## indium zinc oxide (amorphous, 5 In per 1 Zn), O atom (bonded to 4 In at 2.13 to 2.30 Å), defect-free, quenched sample 5
r2SCAN meta-GGA results
remark: such values missed their lab check; a learned potential made the glass
¹⁷O quadrupolar coupling constant C_Q: -1.52 MHz
asymmetry parameter of the nuclear quadrupole interaction: 0.51

## amorphous In-Ga-Zn-O (In:Ga:Zn = 3:1:1), O atom (bonded to 3 In and 1 Zn at 2.09 to 2.30 Å), defect-free, quenched sample 7
HSE06 on r2SCAN geometries results
remark: such values missed their lab check; a learned potential made the glass
¹⁷O quadrupolar coupling constant C_Q: -2.42 MHz

## indium gallium oxide (amorphous, 3 In per 1 Ga), O atom (bonded to 2 In and 1 Ga; 3.57 Å from the defect) at an O vacancy (charge +2; the missing O was bonded to 3 In and 1 Ga; nearest metals In at 1.9 Å, In at 2.2 Å, Ga at 2.4 Å, In at 2.6 Å and In at 3.3 Å)
r2SCAN meta-GGA results
remark: such values missed their lab check; a learned potential made the glass
¹⁷O quadrupolar coupling constant C_Q: 3.98 MHz
asymmetry parameter of the nuclear quadrupole interaction: 0.23

## amorphous Ga-Zn oxide (Ga:Zn = 1:1), O atom (bonded to 2 Ga and 1 Zn at 1.81 to 1.95 Å) (the higher in coupling of 2 such), defect-free, quenched sample 4
HSE06 on r2SCAN geometries results
remark: such values missed their lab check; a learned potential made the glass
¹⁷O quadrupolar coupling constant C_Q: 5.34 MHz

## amorphous In-Ga-Zn-O (In:Ga:Zn = 2:3:1), O atom (bonded to 1 In, 1 Ga and 2 Zn; to 1 Ga and 2 Zn without the defect; 3.22 Å from the defect) at an O vacancy holding two H (charge +2; as one H on metal and a hydroxyl; the missing O was bonded to 2 In and 1 Ga; nearest metals Ga at 1.8 Å, In at 2.1 Å, In at 2.5 Å, Ga at 2.9 Å and Zn at 3.1 Å)
r2SCAN meta-GGA results
remark: such values missed their lab check; a learned potential made the glass
¹⁷O quadrupolar coupling constant C_Q: 2.20 MHz
asymmetry parameter of the nuclear quadrupole interaction: 0.76

## amorphous In-Ga-Zn-O (In:Ga:Zn = 1:4:1), O atom (bonded to 1 In and 2 Ga at 1.87 to 2.02 Å), defect-free, quenched sample 6
r2SCAN meta-GGA results
remark: such values missed their lab check; a learned potential made the glass
¹⁷O quadrupolar coupling constant C_Q: 6.26 MHz
asymmetry parameter of the nuclear quadrupole interaction: 0.47

## indium gallium oxide (amorphous, 2 In per 1 Ga), O atom (bonded to 4 In; 3.36 Å from the defect) at interstitial H (charge +1; as a hydroxyl; nearest metals Ga at 2.4 Å, In at 2.6 Å, Ga at 2.7 Å, In at 2.7 Å and Ga at 2.8 Å)
r2SCAN meta-GGA results
remark: such values missed their lab check; a learned potential made the glass
¹⁷O quadrupolar coupling constant C_Q: 1.75 MHz
asymmetry parameter of the nuclear quadrupole interaction: 0.79

## amorphous In-Ga-Zn oxide (In:Ga:Zn = 10:1:1), O atom (bonded to 4 In at 2.08 to 2.28 Å), defect-free, quenched sample 7
r2SCAN meta-GGA results
remark: such values missed their lab check; a learned potential made the glass
¹⁷O quadrupolar coupling constant C_Q: -1.37 MHz
asymmetry parameter of the nuclear quadrupole interaction: 0.17

## gallium zinc oxide (amorphous, 5 Ga per 1 Zn), O atom (bonded to 2 Ga and 2 Zn; 2.81 Å from the defect) at an O vacancy (charge 0; the missing O was bonded to 3 Ga; nearest metals Ga at 1.5 Å, Ga at 1.6 Å, Ga at 2.3 Å, Ga at 3.4 Å and Ga at 3.4 Å)
LAK on r2SCAN geometries results
remark: such values missed their lab check; a learned potential made the glass; the sign means little, as η is near 1
¹⁷O quadrupolar coupling constant C_Q: -1.76 MHz

## indium gallium oxide (amorphous, 1 In per 5 Ga), O atom (bonded to 3 Ga; 2.65 Å from the defect) at interstitial H (charge -1; as a hydroxyl; nearest metals Ga at 2.5 Å, Ga at 2.5 Å, Ga at 2.6 Å, Ga at 2.6 Å and Ga at 3.0 Å)
LAK on r2SCAN geometries results
remark: such values missed their lab check; a learned potential made the glass; metals trap two of the electrons, and in HSE06 such forms are almost never as stable as charge +1
¹⁷O quadrupolar coupling constant C_Q: 5.08 MHz

## indium gallium oxide (amorphous, 1 In per 2 Ga), O atom (bonded to 2 In and 1 Ga; 3.10 Å from the defect) (the higher in coupling of 2 such) at an O vacancy holding one H (charge -1; as H on metal; the missing O was bonded to 1 In and 2 Ga; nearest metals Ga at 1.8 Å, In at 2.1 Å, Ga at 2.4 Å, In at 3.0 Å and Ga at 3.6 Å)
LAK on r2SCAN geometries results
remark: such values missed their lab check; a learned potential made the glass; it may ionize in a larger cell; metals trap two of the electrons, and in HSE06 such forms are almost never as stable as charge +1
¹⁷O quadrupolar coupling constant C_Q: 4.89 MHz

## indium zinc oxide (amorphous, 1 In per 3 Zn), O atom (bonded to 4 Zn; 3.95 Å from the defect) at interstitial H (charge -1; as H on metal; nearest metals Zn at 1.6 Å, Zn at 1.7 Å, Zn at 2.0 Å, Zn at 2.6 Å and Zn at 3.4 Å)
HSE06 on r2SCAN geometries results
remark: such values missed their lab check; a learned potential made the glass; usually not the lowest form at this charge
¹⁷O quadrupolar coupling constant C_Q: -1.93 MHz

## amorphous In-Ga-Zn-O (In:Ga:Zn = 1:3:6), O atom (bonded to 1 In and 3 Zn; 3.24 Å from the defect) at an O vacancy (charge 0; the missing O was bonded to 4 Zn; nearest metals Zn at 1.6 Å, Zn at 1.8 Å, Zn at 1.9 Å, Zn at 2.6 Å and Ga at 3.5 Å)
LAK on r2SCAN geometries results
remark: such values missed their lab check; a learned potential made the glass
¹⁷O quadrupolar coupling constant C_Q: -0.96 MHz

## amorphous In-Ga-Zn-O (In:Ga:Zn = 2:1:3), O atom (neighbours Ga at 1.86 Å (which has 4 O), Zn at 2.00 Å (4 O), In at 2.17 Å (6 O), In at 2.57 Å (4 O); 3.58 Å from the defect) at an O vacancy holding one H (charge -1; as H on metal; the missing O was bonded to 1 In and 2 Zn; nearest metals Zn at 1.2 Å, In at 1.8 Å, Zn at 2.0 Å, Zn at 3.2 Å and Zn at 3.3 Å)
r2SCAN meta-GGA results
remark: such values missed their lab check; a learned potential made the glass; it may ionize in a larger cell; metals trap two of the electrons, and in HSE06 such forms are almost never as stable as charge +1
¹⁷O quadrupolar coupling constant C_Q: 2.25 MHz
asymmetry parameter of the nuclear quadrupole interaction: 0.33

## gallium zinc oxide (amorphous, 2 Ga per 1 Zn), O atom (bonded to 3 Ga; 3.64 Å from the defect) at an O vacancy (charge +2; the missing O was bonded to 2 Ga and 2 Zn; nearest metals Ga at 2.1 Å, Ga at 2.3 Å, Zn at 2.4 Å, Zn at 2.7 Å and Ga at 3.6 Å)
HSE06 on r2SCAN geometries results
remark: such values missed their lab check; a learned potential made the glass
¹⁷O quadrupolar coupling constant C_Q: 6.85 MHz

## amorphous In-Ga-Zn-O (In:Ga:Zn = 1:1:2), O atom (bonded to 3 Zn; to 1 In and 3 Zn without the defect; 3.26 Å from the defect) at an O vacancy holding one H (charge +1; as H on metal; the missing O was bonded to 1 Ga and 3 Zn; nearest metals Zn at 1.8 Å, Zn at 1.8 Å, Zn at 2.2 Å, Ga at 2.7 Å and Zn at 3.3 Å)
r2SCAN meta-GGA results
remark: such values missed their lab check; a learned potential made the glass
¹⁷O quadrupolar coupling constant C_Q: 1.68 MHz
asymmetry parameter of the nuclear quadrupole interaction: 0.67